[r2SCAN+rVV10] otherwise hydrogen-covered silicon (110) face, band of the rock of GeH3 bonded to Si (mixed with the motion of the slab's own bonds; 2 modes per cell) at the reacting site after the step Ge2H6(g) → GeH3* + GeH3* (at two bonded surface atoms (bare Si and bare Ge)), 1.3 nm² cell (remark: the product may have lower forms): harmonic wavenumber of the lowest mode in the band = 481 cm⁻¹, harmonic wavenumber of the highest mode in the band = 489 cm⁻¹
[r2SCAN+rVV10 on rev-vdW-DF2 geometries] bare NiAl(110) surface, ordered monolayer of the thiol C6H6S (R-SH → RS* + ½ H2, R = phenyl), 3.46 molecules per nm², 2 per cell (remark: not checked against measurements): reaction energy per molecule relative to the uncoated surface and gas-phase molecules (negative = favorable) = -1.54 eV, substrate workfunction (WF) before SAM deposition = 4.88 eV
[DFT-r2SCAN] a-In–Ga–Zn–O with cation ratio In:Ga:Zn = 1:3:6, Zn atom (bonded to 4 O; 2.48 Å from the defect) at interstitial H (charge -1; as H on metal; nearest metals Zn at 1.7 Å, Ga at 1.7 Å, Zn at 2.5 Å, Zn at 2.9 Å and Zn at 3.1 Å) (remark: such values missed their lab check; a learned potential made the glass; usually not the lowest form at this charge): QCC C_Q for Zn-67 = 19.5 MHz, quadrupole asymmetry parameter η = 0.80
[r2SCAN ΔSCF on r2SCAN+rVV10 geometries] F-terminated m-HfO2(-111) (18.3 F nm⁻²), Sn atom (bonded to 4 N) of intact adsorbed Sn(NMe2)4, coverage 0.76 per nm² (remark: its lab check passed, but had no case like this; the surface is metastable, as it has a lower form; its calibration, in a metal, may not carry over; a bond of the surface opens): BE(Sn 3d5/2) relative to E_vac of the surface prior to adsorption (single-line experimental calibration) = 494.14 eV
[HSE06 ΔSCF] SiO2 over Si3N4, Si atom (bonded to 3 O at 1.61 to 1.65 Å and 1 Si at 2.43 Å; 1.3 Å from the defect's centre; 5.3 Å into the amorphous SiO2 from the other interface) at an O vacancy (charge 0; 5.2 Å into the amorphous SiO2 from the interface) in a stack (remark: atoms' shifts narrowly missed their lab check; one small model of the interface; the frozen core made Si's shifts 12% too large in test molecules; includes this model's interface dipole): ΔBE(Si 2p) vs. the interior mean of defect-free amorphous Si3N4 = 0.88 eV
[B3LYP-D4/C-PCM] third transition state in the aqueous cleavage of the Si-Si bond of Si(OH)2-Si on an edge of a ten-atom cage cut from silicon and capped with H, as on a (100) face (a cluster model of silicon) by NH2O⁻, 3 further explicit waters, etchant at 1 mol/L, associative path; at this point: H transfer: distance between the central Si and the leaving Si = 3.939 Å, modulus of the imaginary frequency ω_i = 1458 cm⁻¹
[RPBE//rev-vdW-DF2] reaction Ir(C2H4)2(acac)* → Ir(CH3C(O)CC(CH3)O)(C2H4)2* + H* on Ir(111) precovered with 7.4 O per nm², 1.61 nm² cell, acac: acetylacetonate (remark: the reactant is unbound in this method, so this means little): activation energy from the adsorbed reactant = 1.40 eV
[DFT-HSE06] wurtzite AlN, O_N-Ge_Al, charge -1, spin 1/2, about C1 symmetry, nucleus: Al with 4 N at 1.87 to 1.90 Å, 5.04 Å from the atom with the most spin (remark: this charge is never the stable one; the isotropic part lacks core polarization): ²⁷Al principal hyperfine constant A_ii (smallest in magnitude) = 15.6 MHz, ²⁷Al principal hyperfine constant A_ii (middle in magnitude) = 15.7 MHz, largest-magnitude principal value of the ²⁷Al hyperfine tensor = 18.8 MHz